Computed values

| compound | case | functional | remark | thermochemical threshold energy at 0 K [eV] |
|---|---|---|---|---|
| the gas-phase dissociative ionization e⁻ + NiCl2(NCMe) → NiCl2 + MeCN⁺ + 2 e⁻ | NCMe: acetonitrile | r2SCAN-D4//ωB97X-D3(BJ) | not checked against measurements | 12.62 |